DFT results

Compound, Case, Method, Remark, Shortest Rh–Si bond length between adsorbate and surface [angstrom], Nearest-neighbour distance from adsorbate Rh to surface Rh [angstrom], Shortest N–Si bond length between adsorbate and surface [angstrom], Shortest C–Rh bond length between adsorbate and surface [angstrom], "r_max(C–N), adsorbate-internal bonds [angstrom]", Length of the C–C bond in the adsorbed state [angstrom]
Rh(Me-amd)(CO)2 adsorbed on Si-terminated MnP-type RhSi(011) (axes b < a < c), "Me-amd: N,N'-dimethylacetamidinate", rev-vdW-DF2, "some starts fell apart, so it may be short-lived", 2.41, 2.76, 1.81, 2.07, 1.47, 1.51